According to PET-MAD-S 1.6 (machine-learned potential), α-tantalum hemicarbide (-3.6% (0001) biaxial strain, out-of-plane dimension fixed) has a lowest zone-centre optic mode frequency (negative when imaginary) of 128.6 cm⁻¹.